Relaxed structures from a DFT study of TaC (Fm-3m); in tension along [110]

They can include metastable forms, forms that only their symmetry keeps from distorting, and reference structures, such as a clean host or a free molecule. Many lattices were held, and may come from another functional.

The crystal (TaC), relaxed in r2SCAN with its tensile strain held at 1% and its other strains free:
{"group": "Immm", "cell": {"a": 3.143, "b": 3.186, "c": 4.458}, "sites": [["C", "2c", 0, 0, 0.5], ["Ta", "2a", 0, 0, 0]]}

The crystal (TaC), relaxed in r2SCAN with its tensile strain held at 2.5% and its other strains free:
{"group": "Immm", "cell": {"a": 3.126, "b": 3.234, "c": 4.451}, "sites": [["C", "2c", 0, 0, 0.5], ["Ta", "2a", 0, 0, 0]]}

The crystal (TaC), relaxed in r2SCAN with its tensile strain held at 5% and its other strains free:
{"group": "Immm", "cell": {"a": 3.101, "b": 3.313, "c": 4.435}, "sites": [["C", "2c", 0, 0, 0.5], ["Ta", "2a", 0, 0, 0]]}

The crystal (TaC), relaxed in r2SCAN with its tensile strain held at 7.5% and its other strains free:
{"group": "Immm", "cell": {"a": 3.079, "b": 3.392, "c": 4.417}, "sites": [["C", "2c", 0, 0, 0.5], ["Ta", "2a", 0, 0, 0]]}

The crystal (TaC), relaxed in r2SCAN with its tensile strain held at 10% and its other strains free:
{"group": "Immm", "cell": {"a": 3.058, "b": 3.47, "c": 4.399}, "sites": [["C", "2c", 0, 0, 0.5], ["Ta", "2a", 0, 0, 0]]}

The crystal (TaC), relaxed in r2SCAN with its tensile strain held at 12.5% and its other strains free:
{"group": "Immm", "cell": {"a": 3.039, "b": 3.549, "c": 4.381}, "sites": [["C", "2c", 0, 0, 0.5], ["Ta", "2a", 0, 0, 0]]}

The crystal (TaC), relaxed in r2SCAN with its tensile strain held at 15% and its other strains free:
{"group": "Immm", "cell": {"a": 3.021, "b": 3.628, "c": 4.362}, "sites": [["C", "2c", 0, 0, 0.5], ["Ta", "2a", 0, 0, 0]]}

The crystal (TaC), relaxed in r2SCAN with its tensile strain held at 17.5% and its other strains free:
{"group": "Immm", "cell": {"a": 3.003, "b": 3.707, "c": 4.341}, "sites": [["C", "2c", 0, 0, 0.5], ["Ta", "2a", 0, 0, 0]]}

The crystal (TaC), relaxed in r2SCAN with its tensile strain held at 20% and its other strains free:
{"group": "Immm", "cell": {"a": 2.985, "b": 3.786, "c": 4.321}, "sites": [["C", "2c", 0, 0, 0.5], ["Ta", "2a", 0, 0, 0]]}

The crystal (TaC), relaxed in r2SCAN with its tensile strain held at 22.5% and its other strains free:
{"group": "Immm", "cell": {"a": 2.963, "b": 3.865, "c": 4.303}, "sites": [["C", "2c", 0, 0, 0.5], ["Ta", "2a", 0, 0, 0]]}

The crystal (TaC), relaxed in r2SCAN with its tensile strain held at 25% and its other strains free:
{"group": "Immm", "cell": {"a": 2.947, "b": 3.944, "c": 4.285}, "sites": [["C", "2c", 0, 0, 0.5], ["Ta", "2a", 0, 0, 0]]}

The crystal (TaC), relaxed in r2SCAN with its tensile strain held at 27.5% and its other strains free:
{"group": "Immm", "cell": {"a": 2.933, "b": 4.023, "c": 4.273}, "sites": [["C", "2c", 0, 0, 0.5], ["Ta", "2a", 0, 0, 0]]}

The crystal (TaC), relaxed in r2SCAN with its tensile strain held at 30% and its other strains free:
{"group": "Immm", "cell": {"a": 2.917, "b": 4.101, "c": 4.262}, "sites": [["C", "2c", 0, 0, 0.5], ["Ta", "2a", 0, 0, 0]]}

The crystal (TaC), relaxed in r2SCAN with its tensile strain held at 32.5% and its other strains free:
{"group": "Immm", "cell": {"a": 2.91, "b": 4.18, "c": 4.252}, "sites": [["C", "2c", 0, 0, 0.5], ["Ta", "2a", 0, 0, 0]]}

The crystal (TaC), relaxed in r2SCAN with its tensile strain held at 35% and its other strains free:
{"group": "Immm", "cell": {"a": 2.904, "b": 4.239, "c": 4.259}, "sites": [["C", "2d", 0, 0.5, 0], ["Ta", "2a", 0, 0, 0]]}

The crystal (TaC), relaxed in r2SCAN with its tensile strain held at 40% and its other strains free:
{"group": "Immm", "cell": {"a": 2.886, "b": 4.221, "c": 4.417}, "sites": [["C", "2d", 0, 0.5, 0], ["Ta", "2a", 0, 0, 0]]}

The crystal (TaC), relaxed in r2SCAN with its tensile strain held at 42.5% and its other strains free:
{"group": "Immm", "cell": {"a": 2.878, "b": 4.215, "c": 4.496}, "sites": [["C", "2d", 0, 0.5, 0], ["Ta", "2a", 0, 0, 0]]}

The crystal (TaC), relaxed in r2SCAN with its tensile strain held at 45% and its other strains free:
{"group": "Immm", "cell": {"a": 2.866, "b": 4.209, "c": 4.575}, "sites": [["C", "2d", 0, 0.5, 0], ["Ta", "2a", 0, 0, 0]]}

The crystal (TaC), relaxed in r2SCAN with its tensile strain held at 37.5% and its other strains free:
{"group": "Immm", "cell": {"a": 2.893, "b": 4.231, "c": 4.338}, "sites": [["C", "2d", 0, 0.5, 0], ["Ta", "2a", 0, 0, 0]]}

The crystal (TaC), relaxed in PBEsol with its tensile strain held at 1% and its other strains free:
{"group": "Immm", "cell": {"a": 3.128, "b": 3.172, "c": 4.437}, "sites": [["C", "2c", 0, 0, 0.5], ["Ta", "2a", 0, 0, 0]]}

The crystal (TaC), relaxed in PBEsol with its tensile strain held at 2.5% and its other strains free:
{"group": "Immm", "cell": {"a": 3.11, "b": 3.219, "c": 4.431}, "sites": [["C", "2c", 0, 0, 0.5], ["Ta", "2a", 0, 0, 0]]}

The crystal (TaC), relaxed in PBEsol with its tensile strain held at 5% and its other strains free:
{"group": "Immm", "cell": {"a": 3.082, "b": 3.297, "c": 4.417}, "sites": [["C", "2c", 0, 0, 0.5], ["Ta", "2a", 0, 0, 0]]}

The crystal (TaC), relaxed in PBEsol with its tensile strain held at 7.5% and its other strains free:
{"group": "Immm", "cell": {"a": 3.058, "b": 3.376, "c": 4.402}, "sites": [["C", "2c", 0, 0, 0.5], ["Ta", "2a", 0, 0, 0]]}

The crystal (TaC), relaxed in PBEsol with its tensile strain held at 10% and its other strains free:
{"group": "Immm", "cell": {"a": 3.036, "b": 3.454, "c": 4.385}, "sites": [["C", "2c", 0, 0, 0.5], ["Ta", "2a", 0, 0, 0]]}

The crystal (TaC), relaxed in PBEsol with its tensile strain held at 12.5% and its other strains free:
{"group": "Immm", "cell": {"a": 3.013, "b": 3.533, "c": 4.369}, "sites": [["C", "2c", 0, 0, 0.5], ["Ta", "2a", 0, 0, 0]]}

The crystal (TaC), relaxed in PBEsol with its tensile strain held at 15% and its other strains free:
{"group": "Immm", "cell": {"a": 2.995, "b": 3.611, "c": 4.351}, "sites": [["C", "2c", 0, 0, 0.5], ["Ta", "2a", 0, 0, 0]]}

The crystal (TaC), relaxed in PBEsol with its tensile strain held at 17.5% and its other strains free:
{"group": "Immm", "cell": {"a": 2.973, "b": 3.69, "c": 4.331}, "sites": [["C", "2c", 0, 0, 0.5], ["Ta", "2a", 0, 0, 0]]}

The crystal (TaC), relaxed in PBEsol with its tensile strain held at 20% and its other strains free:
{"group": "Immm", "cell": {"a": 2.951, "b": 3.768, "c": 4.312}, "sites": [["C", "2c", 0, 0, 0.5], ["Ta", "2a", 0, 0, 0]]}

The crystal (TaC), relaxed in PBEsol with its tensile strain held at 22.5% and its other strains free:
{"group": "Immm", "cell": {"a": 2.928, "b": 3.847, "c": 4.295}, "sites": [["C", "2c", 0, 0, 0.5], ["Ta", "2a", 0, 0, 0]]}

The crystal (TaC), relaxed in PBEsol with its tensile strain held at 25% and its other strains free:
{"group": "Immm", "cell": {"a": 2.911, "b": 3.925, "c": 4.28}, "sites": [["C", "2c", 0, 0, 0.5], ["Ta", "2a", 0, 0, 0]]}

The crystal (TaC), relaxed in PBEsol with its tensile strain held at 27.5% and its other strains free:
{"group": "Immm", "cell": {"a": 2.888, "b": 4.004, "c": 4.27}, "sites": [["C", "2c", 0, 0, 0.5], ["Ta", "2a", 0, 0, 0]]}

The crystal (TaC), relaxed in PBEsol with its tensile strain held at 30% and its other strains free:
{"group": "Immm", "cell": {"a": 2.879, "b": 4.082, "c": 4.258}, "sites": [["C", "2c", 0, 0, 0.5], ["Ta", "2a", 0, 0, 0]]}

The crystal (TaC), relaxed in PBEsol with its tensile strain held at 32.5% and its other strains free:
{"group": "Immm", "cell": {"a": 2.869, "b": 4.161, "c": 4.246}, "sites": [["C", "2c", 0, 0, 0.5], ["Ta", "2a", 0, 0, 0]]}

The crystal (TaC), relaxed in PBEsol with its tensile strain held at 35% and its other strains free:
{"group": "Immm", "cell": {"a": 2.864, "b": 4.236, "c": 4.239}, "sites": [["C", "2d", 0, 0.5, 0], ["Ta", "2a", 0, 0, 0]]}

The crystal (TaC), relaxed in PBEsol with its tensile strain held at 40% and its other strains free:
{"group": "Immm", "cell": {"a": 2.847, "b": 4.217, "c": 4.396}, "sites": [["C", "2d", 0, 0.5, 0], ["Ta", "2a", 0, 0, 0]]}

The crystal (TaC), relaxed in PBEsol with its tensile strain held at 42.5% and its other strains free:
{"group": "Immm", "cell": {"a": 2.833, "b": 4.209, "c": 4.475}, "sites": [["C", "2d", 0, 0.5, 0], ["Ta", "2a", 0, 0, 0]]}

The crystal (TaC), relaxed in PBEsol with its tensile strain held at 37.5% and its other strains free:
{"group": "Immm", "cell": {"a": 2.854, "b": 4.226, "c": 4.318}, "sites": [["C", "2d", 0, 0.5, 0], ["Ta", "2a", 0, 0, 0]]}

The crystal (TaC), relaxed in RPBE with its tensile strain held at 1% and its other strains free:
{"group": "Immm", "cell": {"a": 3.167, "b": 3.211, "c": 4.492}, "sites": [["C", "2c", 0, 0, 0.5], ["Ta", "2a", 0, 0, 0]]}

The crystal (TaC), relaxed in RPBE with its tensile strain held at 2.5% and its other strains free:
{"group": "Immm", "cell": {"a": 3.15, "b": 3.258, "c": 4.485}, "sites": [["C", "2c", 0, 0, 0.5], ["Ta", "2a", 0, 0, 0]]}

The crystal (TaC), relaxed in RPBE with its tensile strain held at 5% and its other strains free:
{"group": "Immm", "cell": {"a": 3.124, "b": 3.338, "c": 4.469}, "sites": [["C", "2c", 0, 0, 0.5], ["Ta", "2a", 0, 0, 0]]}

The crystal (TaC), relaxed in RPBE with its tensile strain held at 7.5% and its other strains free:
{"group": "Immm", "cell": {"a": 3.102, "b": 3.417, "c": 4.451}, "sites": [["C", "2c", 0, 0, 0.5], ["Ta", "2a", 0, 0, 0]]}

The crystal (TaC), relaxed in RPBE with its tensile strain held at 10% and its other strains free:
{"group": "Immm", "cell": {"a": 3.083, "b": 3.497, "c": 4.432}, "sites": [["C", "2c", 0, 0, 0.5], ["Ta", "2a", 0, 0, 0]]}

The crystal (TaC), relaxed in RPBE with its tensile strain held at 12.5% and its other strains free:
{"group": "Immm", "cell": {"a": 3.06, "b": 3.576, "c": 4.416}, "sites": [["C", "2c", 0, 0, 0.5], ["Ta", "2a", 0, 0, 0]]}

The crystal (TaC), relaxed in RPBE with its tensile strain held at 15% and its other strains free:
{"group": "Immm", "cell": {"a": 3.044, "b": 3.656, "c": 4.396}, "sites": [["C", "2c", 0, 0, 0.5], ["Ta", "2a", 0, 0, 0]]}

The crystal (TaC), relaxed in RPBE with its tensile strain held at 17.5% and its other strains free:
{"group": "Immm", "cell": {"a": 3.028, "b": 3.735, "c": 4.372}, "sites": [["C", "2c", 0, 0, 0.5], ["Ta", "2a", 0, 0, 0]]}

The crystal (TaC), relaxed in RPBE with its tensile strain held at 20% and its other strains free:
{"group": "Immm", "cell": {"a": 3.007, "b": 3.815, "c": 4.357}, "sites": [["C", "2c", 0, 0, 0.5], ["Ta", "2a", 0, 0, 0]]}

The crystal (TaC), relaxed in RPBE with its tensile strain held at 22.5% and its other strains free:
{"group": "Immm", "cell": {"a": 2.986, "b": 3.894, "c": 4.338}, "sites": [["C", "2c", 0, 0, 0.5], ["Ta", "2a", 0, 0, 0]]}

The crystal (TaC), relaxed in RPBE with its tensile strain held at 25% and its other strains free:
{"group": "Immm", "cell": {"a": 2.971, "b": 3.974, "c": 4.321}, "sites": [["C", "2c", 0, 0, 0.5], ["Ta", "2a", 0, 0, 0]]}

The crystal (TaC), relaxed in RPBE with its tensile strain held at 27.5% and its other strains free:
{"group": "Immm", "cell": {"a": 2.957, "b": 4.053, "c": 4.308}, "sites": [["C", "2c", 0, 0, 0.5], ["Ta", "2a", 0, 0, 0]]}

The crystal (TaC), relaxed in RPBE with its tensile strain held at 30% and its other strains free:
{"group": "Immm", "cell": {"a": 2.944, "b": 4.133, "c": 4.296}, "sites": [["C", "2c", 0, 0, 0.5], ["Ta", "2a", 0, 0, 0]]}

The crystal (TaC), relaxed in RPBE with its tensile strain held at 32.5% and its other strains free:
{"group": "Immm", "cell": {"a": 2.937, "b": 4.212, "c": 4.285}, "sites": [["C", "2c", 0, 0, 0.5], ["Ta", "2a", 0, 0, 0]]}

The crystal (TaC), relaxed in RPBE with its tensile strain held at 37.5% and its other strains free:
{"group": "Immm", "cell": {"a": 2.924, "b": 4.263, "c": 4.371}, "sites": [["C", "2d", 0, 0.5, 0], ["Ta", "2a", 0, 0, 0]]}

The crystal (TaC), relaxed in RPBE with its tensile strain held at 40% and its other strains free:
{"group": "Immm", "cell": {"a": 2.916, "b": 4.253, "c": 4.451}, "sites": [["C", "2d", 0, 0.5, 0], ["Ta", "2a", 0, 0, 0]]}

The crystal (TaC), relaxed in RPBE with its tensile strain held at 42.5% and its other strains free:
{"group": "Immm", "cell": {"a": 2.907, "b": 4.246, "c": 4.53}, "sites": [["C", "2d", 0, 0.5, 0], ["Ta", "2a", 0, 0, 0]]}

The crystal (TaC), relaxed in RPBE with its tensile strain held at 35% and its other strains free:
{"group": "Immm", "cell": {"a": 2.929, "b": 4.274, "c": 4.292}, "sites": [["C", "2d", 0, 0.5, 0], ["Ta", "2a", 0, 0, 0]]}
